Calculated properties

a regular Si atom (as a self-trapping site) near the interface of HfO2/nitrided SiO2 on Si(001), 2.3 Å into the amorphous SiO2 from interface 1, the upper (001) face of Si against SiO2, at a site bonded to 4 O by HISS (remark: one site in one model; shallow levels aren't counted) -> thermodynamically stable charge state across the entire band gap of Si 0.00 e
interstitial Si near the interface of SiO2 on Si(001) (model 3), 1.0 Å inside a-SiO2 from interface 1, coordinated by 3 O (q = +2) or by 1 H and 3 Si (q = 0) by DFT (r2SCAN) (remark: one site in one model; shallow levels aren't counted; includes a wider rearrangement of the stack; the defect moves or rebonds away from this site) -> thermodynamically stable charge state across the entire band gap of Si 0.00 e
B_Si + H near the Si3N4/Si(001) interface, 9.3 Å from interface 1 on the Si side by TASK (remark: one site in one model; shallow levels aren't counted) -> thermodynamically stable charge state across the entire band gap of Si 0.00 e
O vacancy with added Cl near the HfO2/Si(001) interface, located 0.3 Å into the amorphous HfO2 film from interface 1, the upper (001) silicon surface by hybrid DFT (HSE06) (remark: one site in one model; shallow levels aren't counted; the defect moves or rebonds away from this site; includes a wider rearrangement of the stack) -> thermodynamically stable charge state across the entire band gap of Si 1 e